At the HSE06 on r2SCAN geometries level, an O atom (bonded to 2 Ga and 1 Zn; 2.63 Å from the defect) at an O vacancy holding one H (charge -1; as H on metal; the missing O was bonded to 1 In, 1 Ga and 1 Zn; nearest metals Zn at 1.5 Å, Ga at 1.6 Å, In at 2.4 Å, Ga at 3.1 Å and Zn at 3.3 Å) in a-InGaZnO (In:Ga:Zn = 1:3:2) (remark: such values missed their lab check; a learned potential made the glass; the structure isn't a minimum in HSE06; metals trap two of the electrons, and in HSE06 such forms are almost never as stable as charge +1) shows a quadrupole coupling C_Q of ¹⁷O of 4.22 MHz.

At the DLPNO-CCSD(T)/CBS//B3LYP-D4 plus ωB97M-V/SMD solvation level, Si–Si bond breaking by HF attack on SiH2(OH)-Si(OH)3 in water (cluster model for Si) (3 further explicit waters, etchant at 1 mol/L, associative path) (remark: this method missed its lab check; in ωB97M-V/SMD it lies below a neighboring minimum, so is no barrier from that side) shows a Gibbs energy of the third transition state relative to the separated reactants (3 H transfers, 25 °C) of 82.8 kJ/mol.

According to binary-encounter-Bethe (BEB) theory on Hartree-Fock orbitals with an ωB97M-V threshold, gaseous BMe2(NH3) (name: amminedimethylboron) (remark: not checked against measurements) has a peak total electron-impact ionization cross section of 12.3 Å² and an electron energy at the peak of the ionization cross section of 67 eV.

According to CCSD(T)//ωB97X-D3(BJ), MoOCl3 + AlI3 → MoOCl2I + AlClI2 (gas-phase ligand exchange) (remark: not checked against measurements) has a reaction enthalpy at 298 K of -25.8 kJ/mol.

According to transition-state theory with Eckart tunneling on CCSD(T)//ωB97X-D3(BJ), the oxidative addition MoI4(g) + HCl(g) → MoHClI4(g) (remark: the same calculation in ωB97M-V missed its lab check on rates; needs a change of spin, so may be far slower; may be far slower at low pressure; a path in another spin may be far faster; its basis overbinds saddles with such heavy atoms, so the barrier is probably too low) has a log10 of the rate constant in cm³ molecule⁻¹ s⁻¹ (100 °C, singlet path, high-pressure limit) of -29.4, a log10 of the rate constant in cm³ molecule⁻¹ s⁻¹ (200 °C, singlet path, high-pressure limit) of -25.9, a log10 of the rate constant in cm³ molecule⁻¹ s⁻¹ (300 °C, singlet path, high-pressure limit) of -23.6 and a log10 of the rate constant in cm³ molecule⁻¹ s⁻¹ (400 °C, singlet path, high-pressure limit) of -22.0.

At the PBE0-D3(BJ)/SMD//B3LYP-D4 level, the aqueous cleavage of the Si-O bond of Si(CH3)3-OSiH3 (a cluster model of a low-k organosilicate) by HCl (3 further explicit waters, etchant at 1 mol/L, its parts already together, direct path with no adduct) (remark: this method missed its lab check) shows a Gibbs energy of the reactant complex relative to the separated reactants (25 °C) of 22.7 kJ/mol, a Gibbs energy of the transition state relative to the separated reactants (Si-Cl forms, Si-O breaks and 2 H transfers, 25 °C) of 95.3 kJ/mol and a Gibbs energy of the product complex relative to the separated reactants (25 °C) of 46.3 kJ/mol.

At the DFT (r2SCAN) level, an O atom (bonded to 2 Ga and 2 Zn; to 1 In, 1 Ga and 2 Zn without the defect; 2.13 Å from the defect) at an O vacancy (charge +2; the missing O was bonded to 2 Ga and 1 Zn; nearest metals Zn at 1.6 Å, Ga at 2.3 Å, Ga at 2.3 Å, Ga at 2.6 Å and Ga at 3.2 Å) in InGaZnO4 in the amorphous phase (remark: such values missed their lab check; a learned potential made the glass; the sign means little, as η is near 1) shows a quadrupole coupling C_Q of ¹⁷O of -2.57 MHz and a field-gradient asymmetry η of 0.93.

According to r2SCAN+rVV10, a single Cu adatom on Cu(100) with Ga in a quarter of its top layer (remark: this method missed its lab check on metal adatoms; the added element's arrangement is assumed) has an adsorption energy from the free atom (negative if bound) of -3.343 eV.

At the DFT (r2SCAN) level, interstitial Cl in amorphous In-Ga-O with an In/Ga atomic ratio of 1/5 (charge -1, as a chloride ion, with Cl bonded to In at 2.54 Å, Ga at 2.66 Å) (remark: a learned potential made the glass) shows a highest harmonic wavenumber of the defect's atoms, with the host held of 267 cm-1 and a Bader charge of that Cl of -0.69 e.

At the r2SCAN+rVV10 level, a surface Si atom (bonded to Cl and 2 Si, and to O of the adsorbate; 1.9 Å below the adsorbate-free surface's top heavy atom) beside reacted benzaldehyde (inserted into a surface Si-Si bond) on Si(100)-(2×1), with one Cl on each dimer atom (coverage 0.85 per nm²) (remark: other products may be lower) shows a bond length Si-Cl of 2.04 Å, a shortest bond length Si-Si of 2.34 Å, a longest bond length Si-Si of 2.36 Å and a bond length Si-O (to the adsorbate) of 1.64 Å.

According to LDA on r2SCAN+rVV10 geometries, a shorted capacitor of polar (Pca21) Hf0.5Zr0.5O2 (001) between Mo(110) electrodes (8 cation planes thick, ordered alloy, bcc Mo strained to fit the film, abrupt single-domain model, polarization counted from cubic fluorite, with 1/2 O removed and 1/2 F added for each outermost cation at its top interface, polarized toward the top interface) (remark: not checked against measurements) has a shift of the top interface's electron barrier from the stoichiometric interface's of 0.09 eV.

At the DD-RSH-CAM level, a Rh substitutional on W (Rh_{W}) in 2H-WSe2 shows a zero phonon line (hole capture at charge -1) of 0.79 eV, a relaxation energy (hole capture at charge -1) of 0.11 eV, a mean phonon energy (hole capture at charge -1) of 16 meV, a classical barrier to nonradiative capture (hole capture at charge -1) of 1.01 eV, an emission peak if radiative (hole capture at charge -1) of 0.68 eV and an emission width at 300 K (hole capture at charge -1) of 0.18 eV.

According to HSE06 on r2SCAN geometries, an O atom (bonded to 1 In and 2 Ga; 2.85 Å from the defect) at interstitial H (charge -1; as a hydroxyl; nearest metals Ga at 2.3 Å, In at 2.5 Å, Ga at 2.6 Å, In at 2.8 Å and Ga at 2.9 Å) in a-InGaZnO (In:Ga:Zn = 1:2:1) (remark: such values missed their lab check; a learned potential made the glass; it may ionize in a larger cell; metals trap two of the electrons, and in HSE06 such forms are almost never as stable as charge +1; includes a lasting rearrangement of the glass) has a quadrupole coupling C_Q of ¹⁷O of 5.54 MHz.

At the rev-vdW-DF2//r2SCAN+rVV10 level, the reaction O(surface) + H2S(g) → S(surface) + H2O(g) on initially bare bixbyite In2O3(111), after replacing 10.1 O per nm² by S (1.78 nm² cell) (remark: not checked against measurements; a rebuilt layer, which a real surface needn't reach) shows a mean reaction energy (from zero up to this coverage) of -0.62 eV and a mean reaction energy (from 6.8 per nm² up to this coverage) of -0.23 eV.

At the r2SCAN+rVV10//rev-vdW-DF2 level, the dissociation of adsorbed TiBr4 into adsorbed TiBr3 and adsorbed Br on the Si-terminated (021) surface of C49-TiSi2 (indexed with a < c < b) (remark: the same calculation in rev-vdW-DF2 missed its lab check; DFT didn't follow the whole path) shows an activation barrier from the adsorbed reactant of 0.05 eV and an energy of the transition state relative to the gas-phase reactant of -0.48 eV.

According to one-shot HSE06 on r2SCAN+rVV10 orbitals and geometries, a free-standing (-111) film of 6 cation layers cut from monoclinic (P21/c) HfO2 (bare) (remark: not checked against measurements; the k-mesh can miss a band edge) has an electron affinity (from the bulk band edge, mean of both faces) of 2.27 eV.